Simulation summary

At the PBEsol+D3(BJ) level, the (112̄0) facet of ZnHgSeTe (P3m1) (6.5 Å film) shows an ionization potential (IP) of 5.5 eV.
According to DFT-r2SCAN, the (0001) facet of 4H-germanium (6.7 Å film, hydrogen-capped) (remark: doubtful: it includes the strain energy of another functional's geometry) has a surface energy referenced to the bulk and molecular H₂ of 0.261 J m-2.
According to DFT-PBE, the (0001) surface of dhcp Co (P63/mmc) (10.1 Å film) has a net magnetic moment μ of 1.7 Bohr magnetons per atom.
According to HSE06@PBE, Ga₄Al₂P₃As₃ (P1) has a theoretical maximum bandgap in the neighbourhood of the Fermi energy of 2.179 eV and a theoretical electronic gap between occupied and empty levels of 2.179 eV.